First-principles data

We ran r2SCAN+rVV10 on a freestanding (110)-oriented film of rocksalt ZnO (Fm-3m, 12 cation layers thick) (uncovered surfaces) (remark: not checked against measurements) and found that its longitudinal surface stress along the 3.01 Å edge of the surface cell (negative if compressive) is -2.44 N/m, its in-plane surface stress normal to the 3.01 Å lattice vector (positive = tensile) is 6.91 N/m and its absolute value of the shear surface stress τ_xy with x parallel to the 3.01 Å lattice vector is 0.01 N/m.